compound, system, method, remark, surface-normal component of the infrared intensity per cell [km/mol]
(101)-oriented alpha-cristobalite SiO2 with 4.9 Q3 Si-OH surface sites per nm², "band of the Si-O stretch of OH bonded to Si (mixed with the motion of the slab's own bonds; one mode per cell) at the reacting site before the step La-O-H* + Hf(NMe2)4 → La-O-Hf(NMe2)3* + HNMe2 (earlier: LaCp3 binds at O-H and loses Cp as CpH, then H2O replaces the grafted group's Cp with OH, releasing CpH (twice)), in-plane cell area of 1.6 nm²", r2SCAN+rVV10, "not checked against measurements; other bonds also changed, which the equation doesn't show", 39